HSE06 hybrid DFT predicts that Al₄N₃P (P3m1, #156) (at 6 GPa) has a minimum optical phonon frequency ω_min at the Γ point (imaginary modes negative) of 102.6 cm^-1.
PET-MAD-S 1.6 (machine-learned potential) predicts that the niobium ruthenium carbide NbRuC (P3m1, #156) has a ΔHf of -0.14 eV per atom.
PET-OMAD-S (machine-learned potential) predicts that CsTlCu₂Br₃Cl (P1, #1) has an incompressibility of 10 GPa.
r2SCAN meta-GGA predicts that the platinum lead bismuth oxide PtPbBiO₆ (P312, #149) (+2.4% biaxial strain in the (0001) plane) has a strain perpendicular to the (0001) plane of -3.550 %.
HSE06 hybrid DFT gives Ta₈Co₂SiGe (P422, #89) a cell volume per atom of 15.8 Å^3/atom.
r2SCAN meta-GGA predicts that the barium platinum hydride BaPtH₄ (Immm, #71) has an average electron effective mass of 0.34 m₀.
vdW-DF3-opt1 gives the Ag-Mg-Bi compound AgMgBi (F-43m, #216) (at 3 GPa) a DOS near EF (about ±0.2 eV) of 0.201 states/eV per atom and an average vF of 8.599 10⁵ m/s.
r2SCAN meta-GGA predicts that the Mg-Pd-Ag compound Mg₄PdAg (P4/mmm, #123) (remark: doubtful: the k-mesh, or the interpolation on it, may be too coarse) has a lattice parameter a of 3.251 Å and a cell parameter along the c axis of 10.57 Å.
DFT (PBEsol) gives the indium gallium antimonide In₄GaSb₅ (Imm2, #44) an elastic Debye temperature θD of 204.0 K.
r2SCAN meta-GGA gives the titanium gold carbide Ti₂AuC (R-3m, #166) a cell volume per atom of 13.9 Å^3/atom.
DFT (PBEsol) gives the Co-Ni-Pd compound CoNi₃Pd₂ (P3m1, #156) a cell volume per atom of 12.0 Å^3/atom.
r2SCAN meta-GGA predicts that the Zr-Mo-Cu compound Zr₂MoCu (P4/mmm, #123) (remark: without LO-TO splitting) has a highest-frequency Γ mode without LO–TO splitting of 228 cm^-1.
DFT (PBEsol) predicts that B₄N₂AsP (Pm, #6) (at 3 GPa) has a DOS near EF (about ±0.2 eV) of 0.040 states/eV per atom.
PET-OMat-S (machine-learned potential) predicts that Tl₂HSCl (P4mm, #99) (remark: without LO-TO splitting) has a highest-frequency Γ mode without LO–TO splitting of 2584 cm^-1.
DFT (PBEsol) predicts that the indium chromium oxide InCrO₂ (R-3m, #166) (+0.5% biaxial strain in the (11-20) plane) has a net magnetization of 0.71 Bohr magnetons per atom.
r2SCAN meta-GGA gives KSiH₃ (P2₁/m, #11) a shear sound speed (polycrystalline) of 2.501 km/s and an elastic Debye temperature θD of 326.7 K.